DFT results

When SrRh2Al10 (Cmcm) is calculated with r²SCAN, the unscreened intraband plasma energy is 2.81 eV, the minimum unscreened ħω_p over polarizations is 2.65 eV, the lowest plasmon energy is 16.18 eV, the solar absorptance of an opaque sample is 38 %, the T_lum (film thickness 10 nm) is 13 % and the bandwidth of hyperbolic dispersion is 0.00 eV.

We ran r²SCAN+rVV10 on BaSr2Zn2Si2 (R-3m) and found that its unscreened intraband plasma energy is 1.84 eV, its minimum unscreened ħω_p over polarizations is 1.52 eV, its lowest plasmon energy is 10.50 eV, its solar absorptance of an opaque sample is 58 %, its T_lum (film thickness 10 nm) is 30 % and its bandwidth of hyperbolic dispersion is 0.00 eV.

We ran r²SCAN on Ca2ZnGe3 (Pmm2) and found that its unscreened intraband plasma energy is 4.15 eV, its minimum unscreened ħω_p over polarizations is 2.93 eV, its lowest plasmon energy is 13.57 eV, its solar absorptance of an opaque sample is 51 %, its T_lum (film thickness 10 nm) is 28 % and its bandwidth of hyperbolic dispersion is 0.00 eV.

We ran r²SCAN+rVV10 on TaWTe4 (Cm) and found that its unscreened intraband plasma energy is 2.46 eV, its minimum unscreened ħω_p over polarizations is 1.36 eV, its lowest plasmon energy is 19.12 eV, its solar absorptance of an opaque sample is 60 %, its T_lum (film thickness 10 nm) is 42 % and its bandwidth of hyperbolic dispersion is 0.00 eV.

When hafnium diarsenide (P4/nmm) is calculated with r²SCAN, the unscreened intraband plasma energy is 5.37 eV, the minimum unscreened ħω_p over polarizations is 2.66 eV, the lowest plasmon energy is 19.73 eV, the solar absorptance of an opaque sample is 45 %, the T_lum (film thickness 10 nm) is 20 % and the bandwidth of hyperbolic dispersion is 0.21 eV.

We ran r²SCAN on ScNi2In (P63/mmc) and found that its unscreened intraband plasma energy is 3.87 eV, its minimum unscreened ħω_p over polarizations is 3.37 eV, its lowest plasmon energy is 13.66 eV, its solar absorptance of an opaque sample is 47 %, its T_lum (film thickness 10 nm) is 29 % and its bandwidth of hyperbolic dispersion is 0.00 eV.

We ran r²SCAN on ScNb3C4 (Cmmm) and found that its unscreened intraband plasma energy is 5.16 eV, its minimum unscreened ħω_p over polarizations is 4.94 eV, its lowest plasmon energy is 22.42 eV, its solar absorptance of an opaque sample is 48 %, its T_lum (film thickness 10 nm) is 37 % and its bandwidth of hyperbolic dispersion is 0.00 eV.

When SrIr2In3 (Cmcm) is calculated with r²SCAN, the unscreened intraband plasma energy is 3.35 eV, the minimum unscreened ħω_p over polarizations is 2.81 eV, the lowest plasmon energy is 11.76 eV, the −ε1/ε2 at 633 nm is 0.22, the solar absorptance of an opaque sample is 44 % and the T_lum (film thickness 10 nm) is 43 %.